crystal  space group  theory  magnetic moment [μB per atom]
Ba<sub>3</sub>GeO<sub>5</sub>  I4/mcm  r2SCAN  0.0
cesium strontium bromide  Pnma  r2SCAN  0.0